Simulation summary

the gas-phase dissociative electron attachment e⁻ + SnMeF3 → SnMeF2⁻ + F; PBE0-D3(BJ)//ωB97X-D3(BJ) (remark: not checked against measurements); thermochemical threshold at 0 K 1.96 eV
M-phase (P21/c) HfO2 (011) film with 8 layers of metal ions and vacuum on both sides, 2×1 cell, bare; r2SCAN+rVV10 (remark: not checked against measurements; rough); triplet energy relative to the singlet 4.5 eV
rutile TiO2, Ru(Ti); DFT-HSE06; zero-phonon energy for electron capture at a centre of charge +1 1.81 eV; Franck–Condon shift for electron capture at charge +1 0.87 eV; avg. phonon energy (e⁻ capture at q = +1) 79 meV; lower limit on the Huang–Rhys factor for electron capture by a center of charge +1 11.0; classical barrier for nonradiative electron capture in the +1 charge state 0.26 eV; luminescence peak if a centre of charge +1 captures an electron radiatively 0.94 eV
GaN(0001) with H background coverage around the reaction site, reaction AlCl3(g) + NH2* → NH(AlCl2)* + HCl(g) (exchange with a surface group; the two bonds swap partners) at a surface Ga atom, H on three top atoms in four, a neighbouring Ga bears H, 1.05 nm² cell; rev-vdW-DF2//r2SCAN+rVV10 (remark: not checked against measurements; no saddle was found; the surface rearranged as it relaxed); activation barrier relative to the adsorbed state 2.13 eV; maximum uphill energy along the full pathway through desorption, from any state to any later one 2.13 eV